[harmonic transition-state theory on rev-vdW-DF2] the reaction Si2H6* → SiH3SiH2* + H* on Si-terminated CoSi2(111) precovered with 1.8 PF3 per nm², 1.12 nm² cell (remark: this method missed its lab check on clean surfaces' barriers; the barrier may be far too high, as the top wasn't joined to the reactant; any barrier to entering the layer is left out; no saddle, as the path falls straight to the products): common logarithm of the reaction probability per surface collision from the gas phase at 300 °C, layer blocking not included = -2.4
[RPBE on r2SCAN geometries] RhSi (space group Pnma, No. 62), Nb diffusion via vacancies, substitutional on the Rh site, paired with a Rh vacancy, b < a < c setting, chemical potentials limited by the elemental phases or spontaneous vacancy formation, competing compounds neglected (remark: the same calculation in r2SCAN missed its lab check; may not be converged with the cell's size; an upper bound; diffusion in real samples may be far faster): activation energy for diffusion including vacancy formation in the rhodium-rich limit = 4.95 eV, activation energy for diffusion including vacancy formation in the silicon-rich limit = 3.37 eV
[r2SCAN meta-GGA] cubic zinc-blende GaN with 12.5% of the cations substituted by Sr and 12.5% by Zr, zero external stress, random alloy modelled by one Ga₃₆Sr₆Zr₆N₄₈ SQS (remark: not checked against measurements): a = 4.688 Å
[r2SCAN meta-GGA] amorphous InGaO_x (In/Ga = 1/1), O atom (neighbours Ga at 1.95 Å (which has 5 O), Ga at 2.11 Å (4 O), In at 2.18 Å (4 O), In at 2.32 Å (6 O); 2.69 Å from the defect) at an O vacancy with one H 3.1 Å away (charge 0; as H on metal; the missing O was bonded to 1 In and 2 Ga; the metals nearest to the vacant site are Ga at 1.9 Å, Ga at 2.2 Å, In at 2.2 Å, Ga at 2.6 Å and Ga at 3.5 Å) (remark: a learned potential made the glass; it may ionize in a larger cell; this form is never the stable one in HSE06): atomic s spin population ρs in the PAW sphere = 0.013 electrons, l = 1 projected spin population in the atom's PAW augmentation sphere = 0.082 electrons
[PBEsol on HSE06 geometries] monoclinic ZrO₂ (space group P2₁/c, No. 14), H–Ta complex (Hᵢ–Ta_Zr), charge -1, spin 1/2, about C1 symmetry, nucleus: O with 2 Zr at 2.03 to 2.16 Å and 1 Ta at 2.07 Å, 2.07 Å from the atom with the most spin: ¹⁷O isotropic hyperfine coupling constant = 5.47 MHz, anisotropic part b of the ¹⁷O hyperfine interaction (A∥ = a_iso + 2b) = -1.46 MHz, ¹⁷O nuclear quadrupole coupling e²Qq/h = -1.12 MHz, Voronoi spin population of the atom = 0.031 electrons
[harmonic transition-state theory on rev-vdW-DF2] the reaction Al(CH3)2Cl* → Al(CH3)2* + Cl* on Al-terminated RuAl(100) precovered with 14.9 Al per nm², 1.07 nm² cell (remark: this method missed its lab check on clean surfaces' barriers; the layer is metastable; may be too fast, as any rise to the separated fragments isn't counted): log10(k1/s⁻¹), forward step, T = 200 °C = 10.6, log10(k1/s⁻¹), forward step, T = 300 °C = 11.1, log10(k1/s⁻¹), forward step, T = 400 °C = 11.5, base-10 logarithm of the reactive sticking coefficient at 300 °C = 0.0
[RPBE//r2SCAN+rVV10] surface-fluorinated bixbyite Y₂O₃(111) (3.1 × 10¹⁴ bridging F/cm²) after HF uptake of 1.0 × 10¹⁴ cm⁻², 1.94 nm² surface cell: vacuum-level shift ΔE_vac from the unmodified surface, with the slab-interior potential as reference = -0.28 eV
[DD-r2SCAN] monoclinic HfO2 (space group P21/c), Ba on Hf's site next to F on O's site, on the O site with 3 Hf neighbours at a mean 2.08 Å, net spin 0 μB at charge +1 and 1 μB at charge 0 (remark: one charge is never the lowest (negative U); from an extrapolated curve; such barriers missed their lab check, and real ones can be far lower): electron capture barrier Eb (classical, CCD, initial charge state q = +1) = 0.04 eV, ΔEb for e⁻ capture (Marcus), initial charge state +1 = 0.15 eV
[transition-state theory on r2SCAN+rVV10] one O atom adsorbed on bare NiSi(010) (Pnma, b < a and b < c) (remark: this method missed its lab check on barriers; a lower route may have been missed; probably depends on the cell's size; the thin slab distorts; the surface is metastable, as it has a lower form): adatom hop rate per path along the easy diffusion direction at 25 °C = 2.1e-08 s⁻¹, adatom hop rate per path along the easy diffusion direction at 100 °C = 0.00030 s⁻¹, adatom hop rate per path along the easy diffusion direction at 250 °C = 16 s⁻¹, adatom hop rate per path along the easy diffusion direction at 400 °C = 6700 s⁻¹
[r2SCAN+rVV10] SiH3(NMe2) adsorbed on Si(111), with one F on each top Si atom, molecularly adsorbed at 0.87 per nm² (remark: an idealized termination): distortion energy of the surface on adsorption = 0.13 eV, molecular deformation energy on adsorption = 0.03 eV, interaction term of the adsorption energy, with adsorbate and surface in their deformed geometries = -0.59 eV, nonlocal dispersion contribution to the adsorption energy = -0.29 eV
[DFT (PBEsol)] a single V adatom on graphene (remark: the same calculation in r2SCAN+rVV10 missed its lab check on barriers; a closer site of lower spin may have been missed): lowest hopping diffusion barrier = 0.368 eV
[PBEsol ΔSCF on r2SCAN+rVV10 geometries] clean, distorted cubic TaN(100) surface, N atom (bonded to 2 C and Hf) of intact adsorbed Hf(NMe2)4, adsorbate coverage of 0.65 per nm² (remark: its lab check passed, but had no case like this; the thin slab distorts; the surface is metastable, as it has a lower form; the slab is probably too thin, so it may be 0.4 eV off; the hole is probably overscreened in this small cell; a charge-transfer final state, so the main line may lie higher): binding energy of the N 1s photoemission line (zero at the Fermi level, calibrated using one measured line) = 399.18 eV, N 1s chemical shift referenced to the substrate's own N 1s line = 0.55 eV
[r2SCAN on r2SCAN+rVV10 geometries] bare amorphous Al₂O₃ substrate, C atom (in C2H5Zn; bonded to 2 H, C and Zn) of reacted ZnEt2 (split into C2H5Zn (on O) and C2H5 (on Al)), adsorbate coverage of 0.90 per nm² (remark: one small patch, and a learned potential made the glass; other products may be lower): ground-state Bader charge of C = -0.28 e, Bader atomic charge q(C) in the core-hole final state, hole charge counted = -1.14 e, adsorbate Bader electron gain in the core-hole state (overstates charge transfer) = 0.16
[r2SCAN+rVV10] tetragonal (P42/nmc) HfO₂:Lu with Lu at a cation-site fraction of 6.25% and compensating V_O at an O-site fraction of 1.56%, epitaxially strained to the (001) plane of the polar phase at +2% biaxial strain, in its own lowest-energy orientation, single Hf₃₀Lu₂O₆₃ SQS (remark: the tetragonal cell is distorted, and is tetragonal only on average): ECN of Lu = 7.2, mean Lu bond length = 2.293 Å, ECN of Hf = 6.2, mean Hf bond length = 2.117 Å, ECN of O = 3.2, mean O bond length = 2.125 Å
[HSE06 ΔSCF on r2SCAN+rVV10 geometries] bare β-Si3N4(0001), C atom (in C5H5Mg; bonded to H and 2 C, and to N of the surface) of reacted MgCp2 (split into C5H5Mg (on N and Si) and C5H5 (on Si)), coverage 0.67 per nm² (remark: not checked against measurements; the surface is metastable, as it has a lower form; other products may be lower): C 1s core-level shift (CLS) referenced to the C atom with H, 2 C and Mg neighbors in an isolated MgCp2 molecule = 1.65 eV
[HSE06 hybrid DFT] Co on Zr's site in free-standing monolayer 1T-ZrS2 (remark: such values missed their lab check): (+1/0) level relative to the valence band maximum = 0.25 eV, (+1/0) level's depth below the conduction band minimum = 1.81 eV, CTL (+1/0) w.r.t. vacuum = -6.86 eV
[binary-encounter-Bethe (BEB) theory on G0W0 levels//ωB97X-D3(BJ)] gaseous Pt(C2Me2)(CO)2, name: (2-butyne)dicarbonylplatinum (remark: not checked against measurements): total EI cross section (10 eV) = 0.497 Å², total EI cross section (12 eV) = 1.82 Å², total EI cross section (15 eV) = 3.99 Å², total EI cross section (20 eV) = 8.85 Å², total EI cross section (30 eV) = 16.1 Å², total EI cross section (50 eV) = 22.0 Å²
[ωB97X-D3(BJ)] gaseous RuBrF4: magnitude of the dipole moment = 1.57 D
[TASK on r2SCAN geometries] Te-substituted BAs (F-43m, As-site dopant fraction 6.25%, dopant concentration 2.3×10²¹ cm⁻³), neutral dopants in a periodic supercell, undoped r2SCAN lattice parameters, without SOC (remark: not checked against measurements): Fermi level position above the conduction band edge of the undoped host in the rigid-band approximation (RBA) at the same electron count = 0.464 eV, density of states at EF with the host bands unperturbed and EF shifted to give the same electron concentration = 8.9e+21 per eV per cm³
[r2SCAN+rVV10] hydroxylated rutile SnO₂(110) with 4.7 terminal and 4.7 bridging OH per nm², O atom (in C2H3O2; bonded to C, and to Sn of the surface) of the adsorbed product of the step OH* + AcOH → OAc* + H2O, adsorbate coverage of 0.78 per nm² (remark: the product may have lower forms): O–C bond length = 1.30 Å, bond length between adsorbate O and surface Sn = 2.06 Å, vertical offset Δz from the highest non-H atom of the pre-adsorption surface = 0.1 Å
[PBE0-D3(BJ)/SMD//B3LYP-D4 with 12 explicit outer waters] reaction [NbO(OH)₃(H₂O)₂] + C₂H₄O₂ ⇌ [NbO(C₂H₃O₂)(OH)₂(H₂O)₂] + H₂O in aqueous solution, ligand, in any protonation state: acetate (remark: not checked against measurements, and ωB97M-V/SMD's mean absolute error on binding constants is 2.5 log units): log_10 K (25 °C) = 2.8
[HSE06 hybrid DFT] w-AlN, Zn–Ca complex (ZnAl–CaAl), charge -1, spin 1/2, about Cs symmetry, nucleus: N with 2 Al at 1.85 to 1.86 Å, 1 Zn at 2.03 Å and 1 Ca at 2.19 Å, with the most spin: nitrogen-14 hyperfine interaction tensor eigenvalue closest to zero = -11.3 MHz, ¹⁴N A-tensor eigenvalue of intermediate magnitude = -12.0 MHz, ¹⁴N HFC tensor principal value of greatest magnitude = 94.2 MHz, core-polarization correction to the ¹⁴N Fermi-contact hyperfine coupling = -35.2 MHz
[PBEsol ΔSCF on r2SCAN geometries] CuAu-type In₀.₅Ga₀.₅As, vacancy–Si complex (VAs–SiGa), In and Ga in alternate (001) planes (the real alloy is mostly random), charge 0, atom: In with 3 As at 2.69 to 2.76 Å and 1 In at 2.95 Å, 2.1 Å from the defect (remark: such values missed their lab check, which had only other elements; one k-point can split like atoms by about 0.3 eV; less sure, as charge may have moved towards the hole): In 3d core-level binding energy shift from the defect-free crystal = -0.13 eV
[HSE06 (partly with r2SCAN force constants) + T-matrix and Boltzmann transport] 3C-SiC (space group F-43m, No. 216), vanadium substituting for C, q = +1, spin moment 2 μB, V relaxed off-site into an interstitial-vacancy-like configuration, without phonon-carrier scattering (remark: the same calculation in r2SCAN missed its lab check on dopants that give free carriers; the defect's scattering is probably a little low; leaves out scattering by the defect's spin or reorientation; may not be converged in the phonon mesh; rough, as it's largely extrapolated to long waves): phonon thermal conductivity at 300 K and a defect density of 1 × 10²¹ cm⁻³ = 53.6 W/(m·K)
[r2SCAN meta-GGA] amorphous InGaO_x (In/Ga = 2/1), O atom (neighbours Ga at 1.84 Å (which has 3 O), In at 2.09 Å (5 O), In at 2.13 Å (6 O); 3.39 Å from the defect) at an O vacancy holding one H (charge -1; as H on metal; the missing O was bonded to 2 In and 2 Ga; nearest metals In at 1.9 Å, Ga at 1.9 Å, Ga at 2.1 Å, In at 2.6 Å and Ga at 3.5 Å) (remark: such values missed their lab check; a learned potential made the glass; metals trap two of the electrons, and in HSE06 such forms are almost never as stable as charge +1): ¹⁷O quadrupolar coupling constant C_Q = 4.37 MHz, quadrupolar asymmetry = 0.07
[r2SCAN meta-GGA] amorphous phase of In-Ga-Zn-O with 2:1:2 cation stoichiometry, O atom (bonded to 2 In and 2 Zn; to 2 In, 1 Ga and 1 Zn without the defect; 3.04 Å from the defect) at an O vacancy holding one H (charge +1; as H on metal; the missing O was bonded to 2 Ga and 1 Zn; nearest metals Ga at 1.7 Å, Zn at 2.1 Å, Ga at 2.8 Å, Zn at 2.9 Å and In at 3.4 Å) (remark: such values missed their lab check; a learned potential made the glass; includes a lasting rearrangement of the glass): ¹⁷O quadrupolar coupling constant C_Q = 2.59 MHz, quadrupolar asymmetry = 0.80
[ωB97M-V/SMD//B3LYP-D4] In(OH)₂(H₂O)-OIn(OH)₂(H₂O) + 2 HF reaction (aqueous, In-O cleavage, In₂O₃ cluster model), route starting with metal binding of the new group, in 1 M pre-associated etchant with 3 extra explicit solvent waters (remark: this method missed its lab check; includes the metal's uptake of water; the metal may hold too few waters; forms with a further bridge, which can be much lower, were left out): Gibbs free energy change from the separated reactants to the product complex at 25 °C = -98.0 kJ/mol
[HSE06 hybrid DFT] bixbyite In2O3 (space group Ia-3), Co on In's site, charge -1, spin 3/2, on the In site with 6 O at a mean 2.19 Å, about C2 symmetry, nucleus: O with 1 Co at 2.09 Å and 3 In at 2.16 to 2.19 Å, 2.09 Å from the atom with the most spin, mean of 2 alike: local p-channel spin population (PAW-sphere projection) = 0.027 electrons
[PBE0-D4//rev-vdW-DF2] solid Hf(hmds)2(NMe2)Cl, hypothetical P21/c molecular crystal with 8 formula units in the primitive cell, packing taken from the Zr analog (remark: the same calculation in rev-vdW-DF2 missed its lab check on differences between like compounds): electronic sublimation energy (no vibrational corrections) = 111.0 kJ/mol, estimated sublimation enthalpy ΔH_sub at 298 K (static ΔE_sub − 2RT) = 106.0 kJ/mol, D4 dispersion contribution to the static sublimation energy = 131.0 kJ/mol
[rev-vdW-DF2] subsurface interstitial F under the stepped Ir(211) surface, 1.4 F atoms/nm², most stable site up to 2.15 Å deep (remark: a host atom moved far off its site; metastable, as a structure with a displaced host atom lies lower): maximum atomic displacement d_max in the host = 1.48 Å, host-lattice strain energy = 2.05 eV
[rev-vdW-DF2] Si₂Cl₆* → 2 SiCl₃* on Ni-precovered, Si-terminated NiSi₂(111) (15.6 Ni nm⁻²), surface cell area 1.15 nm² (remark: this method missed its lab check on clean surfaces' barriers; only an estimate, as no saddle converged; it binds differently on the clean surface; the clean surface's value is doubtful; further bonds break past the saddle): ΔΔE_TS (covered − clean, each vs. gas phase) = -1.35 eV
[LAK on r2SCAN geometries] amorphous InGaO_x (In/Ga = 3/1), O atom (bonded to 3 In; 2.59 Å from the defect) at an O vacancy holding one H (charge +1; as H on metal; the missing O was bonded to 2 In and 2 Ga; nearest metals Ga at 1.9 Å, In at 2.3 Å, Ga at 2.4 Å, In at 2.5 Å and Ga at 3.4 Å) (remark: such values missed their lab check; a learned potential made the glass; the structure isn't a minimum in HSE06; includes a lasting rearrangement of the glass): ¹⁷O quadrupolar coupling constant C_Q = 4.43 MHz